Q: What does DFT (r2SCAN) give for an In atom (bonded to 6 O; 3.84 Å from the defect) at an O vacancy (charge 0; the missing O was bonded to 2 Ga and 1 Zn; nearest metals Zn at 1.3 Å, Ga at 1.6 Å, Ga at 1.7 Å, Ga at 3.5 Å and In at 3.8 Å) in amorphous InGaZnO4 of low density (4.75 g/cm³) (remark: not checked against measurements; a learned potential made the glass; with the core hole its sign may differ)?
A: The initial-state In 1s binding-energy shift (relative to its element's mean in the defect-free film) is 0.09 eV and the initial-state In 1s binding-energy shift (relative to the same atom without the defect) is -0.02 eV.